Calculations on gaseous MoF2Cl2 (name: dichlorodifluoromolybdenum) with B2GP-PLYP-D3(BJ)//ωB97X-D3(BJ) (remark: not checked against measurements) yield a vertical ionisation energy (VIE) of 9.17 eV, an adiabatic ionization energy (AIE) of 8.94 eV, a vertical first electron affinity of 1.43 eV, an EA_adiab of 2.53 eV and a first VDE of the corresponding monoanion of 3.61 eV.
With DD-RSH-CAM, we obtain for Sb on B's site in Al7BN8 in Cm (an ordered alloy) a (2+/0) defect level above the top of the valence band of 3.26 eV, a (2+/0) defect level below the bottom of the conduction band of 2.66 eV, a (0/2-) defect level above the top of the valence band of 4.58 eV and a (0/2-) defect level below the bottom of the conduction band of 1.33 eV.